HSE06 on r2SCAN geometries predicts that an In atom (bonded to 4 O; to 5 O without the defect; 2.32 Å from the defect) at an O vacancy (charge +2; the missing O was bonded to 1 In and 2 Zn; nearest metals In at 2.3 Å, Zn at 2.5 Å, Zn at 2.8 Å, Ga at 3.2 Å and Ga at 3.4 Å) in a-InGaZnO$_4$ at a low density of 4.75 g/cm³ (remark: such values missed their lab check, which had only other elements; a learned potential made the glass) has a ¹¹⁵In NMR quadrupolar coupling parameter C_Q of 498 MHz.
HSE06 on r2SCAN geometries gives an In atom (bonded to 6 O; 2.58 Å from the defect) at interstitial H (charge -1; as a hydroxyl; nearest metals In at 2.6 Å, In at 2.6 Å, In at 3.2 Å, Ga at 3.3 Å and Zn at 3.7 Å) in a-InGaZnO (In:Ga:Zn = 3:1:1) (remark: such values missed their lab check, which had only other elements; a learned potential made the glass; metals trap two of the electrons, and in HSE06 such forms are almost never as stable as charge +1) a ¹¹⁵In NMR quadrupolar coupling parameter C_Q of 320 MHz.